Relaxed structures from a DFT study of Sn on Hf's site next to Ta on Hf's site in HfO2 (P21/c)

They can include metastable forms and reference structures, such as a clean host or a free molecule. Learned potentials proposed many of the starting structures, and made any amorphous part.

A periodic cell (Hf46O96SnTa, charge -1), relaxed in HSE06:
144
Lattice="-4.2489 10.3633 -5.2169 4.2489 10.3633 5.2169 11.0918 -5.1816 -5.2374" pbc="T T T"
Sn 7.848 5.353 -8.968
O 6.054 6.628 -7.803
O 6.477 3.688 -7.651
O 6.698 9.066 -7.735
O 8.488 0.894 -7.059
O 3.322 6.024 -7.021
O 8.483 11.245 -7.037
O 8.632 6.029 -6.858
Hf 5.087 4.972 -6.762
Hf 5.092 10.132 -6.768
Hf 7.266 2.344 -6.328
Hf 2.2 7.552 -6.317
Hf 7.284 7.554 -6.303
O 9.046 3.496 -6.081
O 8.98 -1.666 -6.025
O 3.893 3.472 -6.009
O 3.915 8.632 -6.031
O 9.022 8.638 -6.047
O -1.223 8.664 -5.993
O 10.742 -3.8 -5.509
O 10.849 1.283 -5.354
O 10.868 6.392 -5.377
O 5.735 1.252 -5.348
O 0.632 6.429 -5.34
O 5.731 6.417 -5.284
O 0.622 11.616 -5.326
O 5.723 11.6 -5.344
O 10.857 11.553 -5.346
O 6.229 3.919 -5.094
O 1.11 9.097 -5.098
O 6.227 9.087 -5.133
O 8.052 1.726 -4.433
O 2.926 6.912 -4.412
O 8.023 6.927 -4.396
O 2.924 12.084 -4.422
O 8.033 12.071 -4.437
O -2.172 12.258 -4.435
Hf 9.752 7.986 -4.151
Hf -0.453 13.187 -4.151
Hf 9.738 13.173 -4.159
Hf 9.798 -2.408 -4.146
Hf 4.654 2.815 -4.141
Hf 9.765 2.799 -4.141
Hf -0.428 7.949 -4.142
Hf 4.653 7.979 -4.139
Hf 4.646 13.161 -4.148
Hf 6.885 0.207 -3.7
Hf 11.993 0.222 -3.714
Hf 1.77 5.387 -3.698
Hf 6.864 5.394 -3.697
Hf 11.985 5.406 -3.709
Hf 1.753 10.571 -3.682
Hf 6.868 10.572 -3.714
Hf 11.982 10.569 -3.728
Hf 6.867 15.762 -3.714
O 8.6 -0.878 -3.424
O 3.491 4.327 -3.425
O 8.589 4.314 -3.443
O 3.488 9.502 -3.429
O 8.585 9.482 -3.431
O 3.481 14.675 -3.431
O 8.565 14.69 -3.436
O -1.364 9.525 -3.288
O 10.399 6.509 -2.759
O 10.411 11.622 -2.758
O 5.312 1.333 -2.729
O 10.409 1.34 -2.745
O 0.209 6.525 -2.724
O 5.304 6.526 -2.709
O 0.179 11.681 -2.689
O 5.314 11.694 -2.744
O 5.291 16.885 -2.739
O 5.791 -1.334 -2.498
O 5.789 3.846 -2.501
O 10.886 3.843 -2.533
O 0.671 3.86 -2.504
O 5.794 9.027 -2.52
O 10.897 9.011 -2.519
O 0.684 14.211 -2.496
O 5.78 14.202 -2.512
O 0.782 9.057 -2.408
O 2.5 0.871 -1.808
O 7.619 0.861 -1.817
O 7.605 6.035 -1.799
O 2.512 6.053 -1.809
O 12.704 6.068 -1.847
O 7.618 11.23 -1.826
O 2.529 11.254 -1.821
O 2.508 16.4 -1.805
Hf 4.211 -0.214 -1.523
Hf -0.902 4.968 -1.516
Hf 4.239 4.975 -1.525
Hf 9.329 4.965 -1.543
Ta -0.898 10.122 -1.49
Hf 9.335 10.141 -1.548
Hf 4.233 10.154 -1.543
Hf -0.897 15.322 -1.526
Hf 4.222 15.325 -1.54
Hf 1.325 2.391 -1.092
Hf 6.439 2.369 -1.095
Hf 11.537 2.377 -1.104
Hf 1.357 7.551 -1.081
Hf 6.441 7.56 -1.092
Hf 11.56 7.564 -1.097
Hf 1.331 12.736 -1.094
Hf 6.451 12.743 -1.098
Hf 1.301 17.931 -1.097
O 8.161 3.442 -0.833
O 3.08 3.481 -0.846
O 13.142 3.535 -0.808
O 3.071 8.648 -0.802
O 8.159 8.634 -0.821
O 3.052 13.821 -0.815
O 4.873 6.447 -0.105
O 9.983 6.44 -0.137
O 4.885 11.624 -0.141
O 0.098 19.303 -0.082
O 5.382 3.939 0.099
O 10.437 3.925 0.096
O 0.236 3.966 0.102
O 0.195 9.133 0.088
O 5.375 9.116 0.081
O 10.459 9.114 0.103
O 0.247 14.246 0.115
O 5.358 14.287 0.106
O 2.064 6.939 0.815
O 7.18 6.911 0.8
O 12.287 6.914 0.793
O 2.069 12.082 0.793
O 7.193 12.084 0.792
O 2.058 17.302 0.817
Hf 3.806 8 1.08
Hf 8.902 7.99 1.074
Hf 3.793 13.169 1.075
Hf 6.012 5.401 1.527
Hf 6.012 10.581 1.505
O 2.655 4.378 1.778
O 2.6 9.491 1.8
O 7.736 9.492 1.806
O 2.618 14.675 1.802
O 4.459 11.694 2.437
O 4.446 6.53 2.5
O 4.944 9.042 2.659
Hf 3.346 10.15 3.683

A periodic cell (Hf46O96SnTa, charge -2, net moment 1 μB), relaxed in HSE06:
144
Lattice="-4.2489 10.3633 -5.2169 4.2489 10.3633 5.2169 11.0918 -5.1816 -5.2374" pbc="T T T"
Sn 7.883 5.361 -8.917
O 6.016 6.633 -7.807
O 6.703 9.064 -7.741
O 6.466 3.68 -7.643
O 8.483 0.878 -7.053
O 3.314 6.014 -7.017
O 8.489 11.263 -7.046
O 8.57 6.068 -6.885
Hf 5.09 4.973 -6.761
Hf 5.101 10.127 -6.769
Hf 7.294 2.359 -6.316
Hf 7.302 7.527 -6.314
Hf 2.2 7.552 -6.319
O 8.978 -1.669 -6.028
O 3.889 3.474 -6.006
O 9.028 3.474 -6.049
O -1.209 8.649 -6.01
O 3.92 8.622 -6.042
O 9.014 8.674 -6.025
O 10.734 -3.791 -5.522
O 10.849 1.276 -5.355
O 5.737 1.255 -5.344
O 0.635 6.425 -5.341
O 5.727 6.417 -5.28
O 10.841 6.433 -5.332
O 0.622 11.616 -5.332
O 5.724 11.61 -5.349
O 10.859 11.554 -5.345
O 6.22 3.922 -5.084
O 1.124 9.099 -5.13
O 6.217 9.104 -5.128
O 8.046 1.723 -4.412
O 2.925 6.916 -4.411
O 8.015 6.938 -4.38
O 2.926 12.088 -4.424
O 8.036 12.07 -4.441
O -2.169 12.258 -4.436
Hf 9.758 2.811 -4.155
Hf 9.758 7.983 -4.152
Hf 9.741 13.177 -4.158
Hf 9.8 -2.413 -4.147
Hf 4.658 2.814 -4.142
Hf -0.411 7.957 -4.14
Hf 4.659 7.983 -4.145
Hf -0.45 13.193 -4.147
Hf 4.645 13.159 -4.149
Hf 6.886 0.203 -3.7
Hf 11.991 0.225 -3.717
Hf 1.771 5.388 -3.697
Hf 6.864 5.399 -3.698
Hf 11.975 5.406 -3.715
Hf 1.749 10.566 -3.685
Hf 6.872 10.571 -3.717
Hf 11.984 10.574 -3.728
Hf 6.866 15.761 -3.711
O 8.602 -0.88 -3.426
O 3.492 4.328 -3.426
O 8.585 4.321 -3.431
O 3.511 9.518 -3.446
O 8.584 9.489 -3.422
O 3.482 14.68 -3.434
O 8.557 14.684 -3.432
O -1.305 9.573 -3.349
O 10.412 11.619 -2.765
O 5.314 1.331 -2.729
O 10.411 1.338 -2.748
O 0.199 6.506 -2.726
O 5.302 6.528 -2.708
O 10.394 6.508 -2.74
O 0.208 11.716 -2.704
O 5.32 11.695 -2.746
O 5.287 16.884 -2.737
O 5.793 -1.339 -2.511
O 5.787 3.845 -2.497
O 10.881 3.847 -2.531
O 0.674 3.853 -2.506
O 0.85 9.006 -2.486
O 5.801 9.025 -2.516
O 10.9 9.009 -2.521
O 0.684 14.223 -2.49
O 5.776 14.2 -2.511
O 12.704 6.071 -1.852
O 7.616 0.85 -1.81
O 2.501 0.867 -1.808
O 7.599 6.032 -1.789
O 2.509 6.053 -1.811
O 2.534 11.247 -1.824
O 7.62 11.234 -1.821
O 2.504 16.392 -1.797
Hf 9.342 10.148 -1.551
Hf 4.215 -0.217 -1.526
Hf -0.901 4.964 -1.517
Hf 4.237 4.976 -1.525
Hf 9.328 4.967 -1.54
Ta -0.842 10.124 -1.517
Hf 4.232 10.152 -1.549
Hf -0.897 15.324 -1.52
Hf 4.218 15.321 -1.537
Hf 1.324 2.385 -1.09
Hf 6.441 2.364 -1.094
Hf 11.536 2.38 -1.109
Hf 1.342 7.557 -1.088
Hf 6.441 7.562 -1.091
Hf 11.559 7.561 -1.098
Hf 1.318 12.721 -1.09
Hf 6.453 12.743 -1.098
Hf 1.303 17.938 -1.094
O 8.16 3.44 -0.834
O 3.079 3.482 -0.847
O 13.128 3.55 -0.801
O 3.074 8.644 -0.808
O 8.162 8.635 -0.821
O 3.051 13.812 -0.82
O 4.874 6.445 -0.105
O 9.978 6.442 -0.13
O 4.889 11.621 -0.146
O 0.088 19.292 -0.098
O 5.383 3.94 0.103
O 10.433 3.929 0.098
O 0.239 3.964 0.1
O 0.225 9.12 0.1
O 5.376 9.115 0.081
O 10.461 9.114 0.098
O 0.257 14.253 0.116
O 5.356 14.285 0.107
O 2.072 6.929 0.807
O 7.177 6.917 0.808
O 12.281 6.911 0.792
O 2.083 12.065 0.785
O 7.191 12.087 0.794
O 2.056 17.318 0.83
Hf 3.8 8.002 1.077
Hf 8.904 7.99 1.072
Hf 3.792 13.165 1.071
Hf 6.009 5.403 1.531
Hf 6.012 10.58 1.503
O 2.653 4.377 1.782
O 2.6 9.488 1.803
O 7.74 9.498 1.798
O 2.62 14.671 1.797
O 4.462 11.691 2.432
O 4.449 6.539 2.499
O 4.95 9.046 2.655
Hf 3.346 10.151 3.686
